DFT results

Task: estimate the PBEsol result for SnCdSeTe in P4mm.
Answer: volume 26.7 Å³/atom

Task: estimate the PBEsol result for BeTiCTe in I2_12_12_1 (remark: doubtful: it relaxed to a cell whose proportions differ from the given one's by over 8%).
Answer: volume 17.3 Å³/atom